Computed values

Crystal & Case & Theory & Remark & Result \\
\hline
SiO2(101) surface in the α-cristobalite phase with a silanol number of 4.9 OH/nm² (single silanols) & etch step (*O)3Si(CH3) + H2O(g) → (*O)2Si(CH3)(OH) + *OH (H2O breaking the Si-O back bond), computational cell spanning 1.63 nm² in the surface plane & transition-state theory on r2SCAN+rVV10 & this method missed its lab check on barriers & log10 of the rate of crossing the barrier in s⁻¹ (from the gas at 1 Torr, per free site, 25 °C) -20.7; log10 of the rate of crossing the barrier in s⁻¹ (from the gas at 1 Torr, per free site, 250 °C) -11.0; log10 of the rate of crossing the barrier in s⁻¹ (from the gas at 1 Torr, per free site, 600 °C) -5.7; log10 of the rate constant of crossing the barrier in s⁻¹ (from the adsorbed state, 25 °C) -20.2; log10 of the rate constant of crossing the barrier in s⁻¹ (from the adsorbed state, 250 °C) -6.6; log10 of the rate constant of crossing the barrier in s⁻¹ (from the adsorbed state, 600 °C) 0.7 \\
CH3-functionalized silicon (111) with a single Si-CH3 bond at each outermost atom & etch step (*Si)3Si(CH3) + H2O(g) → (*Si)2Si(CH3)(OH) + *SiH (H2O breaking the Si-Si back bond), computational cell spanning 1.15 nm² in the surface plane & transition-state theory on RPBE//r2SCAN+rVV10 & r2SCAN+rVV10 missed its lab check on barriers & log10 of the rate of crossing the barrier in s⁻¹ (from the gas at 1 Torr, per free site, 25 °C) -53.9; log10 of the rate of crossing the barrier in s⁻¹ (from the gas at 1 Torr, per free site, 250 °C) -30.0; log10 of the rate of crossing the barrier in s⁻¹ (from the gas at 1 Torr, per free site, 600 °C) -17.1 \\